Simulation summary

DFT-LDA run on lanthanum yttrium oxide (P3m1), 1 + 1 superlattice finished: mean clamped-ion dielectric constant = 4.689, directionally averaged long-wavelength refractive index = 2.165, birefringence n_∥ − n_⊥ relative to the optic axis = -0.038
DFT (PBEsol) run on LaBiTe2F2 (P3m1), 1 + 1 superlattice (remark: doubtful) finished: mean clamped-ion dielectric constant = 8.485, directionally averaged long-wavelength refractive index = 2.913